DFT results

When AlB₂N₃ (I4̄m2, #119) ((001) plane strained biaxially by -0.8%) is calculated with PBE+D3(BJ), the m_e* is 0.44 m₀. When marcasite FeS2 (Pnnm) (at 5 GPa) is calculated with LDA, the m_e* is 1.42 m₀.